MnNb15O11 [P4/mmm] by r²SCAN => atomic volume 14 Å³ per atom